Calculated properties

With HSE06 on r2SCAN geometries, we obtain for the undissociated screw dislocation in silicon (Si) in Fd3̄m (Burgers vector 1/2⟨110⟩, line along ⟨110⟩, core structure: shuffle set, in the middle of a six-membered ring, dipole array with cores 19 Å apart) (remark: the same calculation in r2SCAN missed its lab check; the lowest core is split in two, so its energy depends on the cell) an E_core − E_core(lowest structure in r2SCAN) of 0.254 eV/Å.

Calculations on the 90° Shockley partial dislocation in germanium (Ge) in Fd3̄m (Burgers vector 1/6⟨112⟩, line along ⟨110⟩, glide plane (111), core structure: glide set, with the single-period reconstruction, dipole array with cores 20 Å apart) with r²SCAN (remark: this method missed its lab check) yield an E_core − E_core(lowest structure in r2SCAN) of 0.047 eV/Å.